zirconium titanium nitride ZrTi4N5 (I4/m), +2% (001) biaxial strain, out-of-plane dimension fixed
functional: PBEsol
DOS within ~0.2 eV of E_F: 0.440 states/eV per atom
E_strain: 16.48 meV atom⁻¹
half-trace of the in-plane stress tensor (compression negative): 12.78 GPa

AlBP2 (P-3m1), external pressure of 1 GPa
functional: PBE+D3(BJ)
DOS within ~0.2 eV of E_F: 0.295 states/eV per atom

intermetallic LiRuIn2 (Fm-3m)
functional: MS2
DOS within ~0.2 eV of E_F: 0.524 states/eV per atom
Fermi velocity averaged over the Fermi surface: 6.212 10⁵ m/s

B2 CuPd (Pm-3m), biaxially strained by +2% in the (001) plane
functional: r2SCAN
remark: doubtful
DOS within ~0.2 eV of E_F: 0.588 states/eV per atom

tin niobium sulfide SnNbS4 (P3m1)
functional: r2SCAN
DOS within ~0.2 eV of E_F: 0.373 states/eV per atom

intermetallic HfMnGa2 (Cmmm), using the TiMnGa2 cell parameters
functional: PBE
DOS within ~0.2 eV of E_F: 0.544 states/eV per atom
spin polarization around the Fermi energy: -4.31 %
largest atomic spin magnetic moment: 2.209 μ_B

AuGaSTe (R3m), external pressure of 0.5 GPa
functional: PBE+D3(BJ)
DOS within ~0.2 eV of E_F: 0.117 states/eV per atom

fluorite-type PtAl2 (Fm-3m)
functional: PBEsol
DOS within ~0.2 eV of E_F: 0.391 states/eV per atom
Fermi velocity averaged over the Fermi surface: 9.964 10⁵ m/s

intermetallic TiTa2Nb2Ru5 (P4/mmm)
functional: MS2
DOS within ~0.2 eV of E_F: 0.862 states/eV per atom

ThIr2Si2 (P4/nmm), +1.5% biaxial strain in the (001) plane
functional: PBEsol
DOS within ~0.2 eV of E_F: 0.518 states/eV per atom
E_strain: 7.044 meV atom⁻¹
half-trace of the in-plane stress tensor (compression negative): 4.239 GPa

intermetallic MnHg2Ga2 (Fmmm), biaxially strained by -1.2% in the (001) plane
functional: PBEsol
remark: not the ground state
DOS within ~0.2 eV of E_F: 0.526 states/eV per atom
spin polarization around the Fermi energy: -88.66 %
largest atomic spin magnetic moment: 1.251 μ_B
E_strain: 3.472 meV atom⁻¹
half-trace of the in-plane stress tensor (compression negative): -2.296 GPa

CuS (P42/mmc), +1.6% uniaxial strain along [100]
functional: PBEsol
DOS within ~0.2 eV of E_F: 0.380 states/eV per atom
Fermi velocity averaged over the Fermi surface: 6.400 10⁵ m/s
E_strain: 0.753 meV atom⁻¹

iron silicide FeSi (Pm-3m)
functional: LAK
remark: doubtful
DOS within ~0.2 eV of E_F: 0.098 states/eV per atom

barium ruthenium tantalum oxide Ba2RuTaO6 (P4/mmm)
functional: r2SCAN
DOS within ~0.2 eV of E_F: 0.185 states/eV per atom
spin polarization around the Fermi energy: -76.64 %
largest atomic spin magnetic moment: 0.848 μ_B

intermetallic TiMoAl (P3m1), using the TiCoAl cell parameters
functional: PBE
DOS within ~0.2 eV of E_F: 1.120 states/eV per atom
Fermi velocity averaged over the Fermi surface: 2.314 10⁵ m/s

Fe2CoPt (Pmmm)
functional: LDA
DOS within ~0.2 eV of E_F: 1.377 states/eV per atom
Fermi velocity averaged over the Fermi surface: 2.517 10⁵ m/s
spin polarization around the Fermi energy: -13.29 %
largest atomic spin magnetic moment: 2.433 μ_B

TaMoS3Se (P3m1)
functional: PBEsol
DOS within ~0.2 eV of E_F: 0.412 states/eV per atom

hafnium zirconium titanium nitride HfZrTiN3 (I4mm), biaxially strained by +0.75% in the (100) plane
functional: PBE
DOS within ~0.2 eV of E_F: 0.349 states/eV per atom

Hf2CSn MAX phase (P63/mmc)
functional: PBE
DOS within ~0.2 eV of E_F: 0.375 states/eV per atom

intermetallic Nb2TiRe (P2/m)
functional: PBEsol
DOS within ~0.2 eV of E_F: 1.026 states/eV per atom
Fermi velocity averaged over the Fermi surface: 4.029 10⁵ m/s

hafnium vanadium titanium silicide HfVTi2Si4 (Pmm2)
functional: r2SCAN
DOS within ~0.2 eV of E_F: 0.473 states/eV per atom

molybdenum zirconium nitride MoZrN2 (P4/mmm)
functional: revTPSS
DOS within ~0.2 eV of E_F: 0.619 states/eV per atom
Fermi velocity averaged over the Fermi surface: 4.853 10⁵ m/s

PdCoOS (R3m), biaxially strained by -2% in the (11-20) plane
functional: PBEsol
remark: doubtful
DOS within ~0.2 eV of E_F: 0.357 states/eV per atom

vanadium tin sulfide VSnS4, nanosheet
functional: PBE
DOS within ~0.2 eV of E_F: 0.406 states/eV per atom
spin polarization around the Fermi energy: 63.81 %
largest atomic spin magnetic moment: 0.748 μ_B

intermetallic CoCu2 (Fm-3m)
functional: RPBE
DOS within ~0.2 eV of E_F: 1.496 states/eV per atom
Fermi velocity averaged over the Fermi surface: 1.948 10⁵ m/s
spin polarization around the Fermi energy: -78.50 %
largest atomic spin magnetic moment: 1.642 μ_B

Ag3Cd (Pnnm)
functional: r2SCAN
DOS within ~0.2 eV of E_F: 0.259 states/eV per atom

ZnSiS3, sheet
functional: r2SCAN
DOS within ~0.2 eV of E_F: 0.192 states/eV per atom

intermetallic Mn3Co3Sn2 (P4mm), +2.25% strain applied along the [100] axis
functional: PBE
remark: not the ground state
DOS within ~0.2 eV of E_F: 1.081 states/eV per atom
spin polarization around the Fermi energy: -35.26 %
largest atomic spin magnetic moment: 2.730 μ_B

alpha-WSi2
functional: LAK
DOS within ~0.2 eV of E_F: 0.064 states/eV per atom

iron cobalt nickel boride FeCo2NiB4 (Pm), biaxially strained by +1% in the (010) plane
functional: MS2
remark: doubtful
DOS within ~0.2 eV of E_F: 0.247 states/eV per atom

zirconium silicide ZrSi (Cmmm)
functional: PBEsol
DOS within ~0.2 eV of E_F: 0.464 states/eV per atom
Fermi velocity averaged over the Fermi surface: 4.750 10⁵ m/s

GeInSbTe4 (R3m)
functional: rVV10
remark: doubtful
DOS within ~0.2 eV of E_F: 0.639 states/eV per atom